## gaseous Ge2, name: digermanium
ωB97M-V//ωB97X-D3(BJ) results
Ge 4p share of the orbital emptied by vertical ionization: 81 %
Ge 4s share of the orbital emptied by vertical ionization: 12 %
share of the orbital emptied by vertical ionization that lies outside the free atoms' occupied shells: 7 %
root-mean-square radius of the orbital emptied by vertical ionization: 2.1 Å

## Ru(CH<sub>2</sub>C(CH)CH<sub>2</sub>)(C<sub>6</sub>H<sub>6</sub>)(ads) → Ru(C<sub>6</sub>H<sub>6</sub>)(ads) + CH<sub>2</sub>C(CH)CH<sub>2</sub>(ads) on Ru(0001)
RPBE//rev-vdW-DF2 results
activation barrier from the adsorbed reactant: 0.29 eV